r²SCAN+rVV10 gives a single Mn adatom on Ag(111) under 3% of biaxial compression a nearest-neighbor Ag distance at the saddle point of the minimum-barrier hop of 2.61 angstrom, an elevation above the unadsorbed surface's outermost atom at the activated state of the easiest hop of 2.09 angstrom, a Bader charge at the saddle point of the lowest-barrier hop of 0.56 e and a Hirshfeld spin moment (absolute value) of the diffusing adatom at the top of the lowest hopping barrier of 5.08 Bohr magnetons.